Computed values

Calculations on W<sub>i</sub> in 4H-silicon carbide (space group P6<sub>3</sub>mc, no. 186) (4H structure, spin-1/2 center with net charge +1 and roughly trigonal (C_3v) symmetry) with PBEsol on HSE06 geometries yield a net spin magnetization summed over all C sites of 0.33 electrons, a net spin magnetization summed over all Si sites of 0.22 electrons and a net spin magnetization summed over all W sites of 0.45 electrons. Calculations on the C<sub>Si</sub>–C<sub>Si</sub> center in low quartz (silica) (q = +1, S = 1/2, approximately C1 symmetry) with DD-PBE0 on HSE06 geometries yield a net spin magnetization summed over all C sites of 0.00 electrons, a net spin magnetization summed over all O sites of 1.00 electrons and a net spin magnetization summed over all Si sites of 0.00 electrons.